Crystal & Case & Method & Remark & s-projected atomic spin population (PAW sphere) [electrons] & p contribution to the atom's net spin in its projector augmented-wave (PAW) sphere [electrons] \\
\hline
amorphous InGaZnO4 & O atom (neighbours Ga at 1.88 Å (which has 4 O), Ga at 1.96 Å (4 O), In at 2.16 Å (6 O), In at 2.44 Å (4 O); 4.36 Å from the defect) at an O vacancy holding one H (charge 0; as H on metal; the missing O was bonded to 1 Ga and 2 Zn; nearest metals Ga at 1.7 Å, Zn at 2.1 Å, In at 2.6 Å, Zn at 3.0 Å and Zn at 3.4 Å) & LAK on r²SCAN geometries & a learned potential made the glass; this form is never the stable one in HSE06 & 0.010 & 0.057 \\